Calculated properties

compound; space group; method; remark; result
WCo2; Fd-3m; GGA-PBEsol; -; "DOS near EF (about ±0.4 eV) 1.562 states/eV per atom; spin polarization near the Fermi level -5.22 %; maximum local spin moment 0.157 Bohr magnetons"
ZrSn3S8; C2/m; HSEsol; -; "calculated widest gap in the density of states around EF 0.816 eV; calculated energy gap between occupied and unoccupied states 0.816 eV"
Cd3HgSTe2Se; Cm; PET-OMat-S+D3(BJ) (machine-learned potential); -; formation enthalpy -0.4 eV/atom
Pb5S4Se; R-3m; DFT-LDA; doubtful: the gap is so narrow that the bands may be inverted; me* 0.11 m0